Crystal & Space group & System & Theory & Remark & Formation energy [eV/atom] \\
\hline
Pb$_3$ZrNb$_2$O$_9$ & P4mm, No. 99 & - & DFT (r2SCAN) & doubtful: it includes the strain energy of another functional's geometry & -2.34 \\
CdGa$_2$SnO$_6$ & P$\bar{3}$m1, No. 164 & - & r2SCAN+rVV10 & doubtful: it includes the strain energy of another functional's geometry & -1.80 \\
SrAl$_2$SnO$_6$ & R3, No. 146 & - & DFT (PBEsol) & doubtful: it includes the strain energy of another functional's geometry & -2.64 \\
HfZrNb$_2$O$_8$ & Pmm2, No. 25 & - & DFT (PBEsol) & - & -2.98 \\
MgCd$_5$S$_6$ & Cm, No. 8 & - & PET-OMat-S (machine-learned potential) & - & -0.78 \\
LiAlPI & R3m, No. 160 & - & PET-OMAD-S (machine-learned potential) & - & -0.17 \\
TiHfS4 & Cmmm & - & DFT (PBEsol) & - & -1.34 \\
K$_2$AuBi & F$\bar{4}$3m, No. 216 & - & PET-MAD-S 1.6 (machine-learned potential) & - & -0.29 \\
W2S3Te & P-6m2 & P3m1 order with 15% unlike pairs & PET-MAD-S 1.6+D3(BJ) (machine-learned potential) & - & -0.73 \\
Fe$_3$Co$_2$Pt & P4/mmm, No. 123 & - & DFT (LDA) & doubtful: it includes the strain energy of another functional's geometry & 0.02 \\
AlGaN$_2$ & P4/mmm, No. 123 & - & DFT (PBEsol) & - & -0.73 \\
InGa2AlS6 & R3 & - & DFT (PBEsol) & - & -0.69 \\
YScGaN$_3$ & Imm2, No. 44 & - & BLYP & - & -1.08 \\
Zr$_2$VRu$_3$Si$_3$ & Amm2, No. 38 & - & DFT (PBE) & - & -0.78 \\
Ga$_2$BP$_2$Sb & P3m1, No. 156 & - & PET-OMAD-S (machine-learned potential) & - & 0.08 \\
Mg$_4$SSe$_3$ & Cm, No. 8 & - & DFT (PBEsol) & - & -1.27 \\